Computed values

## Gd5Ge3O (P63/mcm)
r2SCAN meta-GGA results
C11: 172 GPa
C12: 48.1 GPa
C13: 49.1 GPa
C33: 133 GPa
C44: 50.1 GPa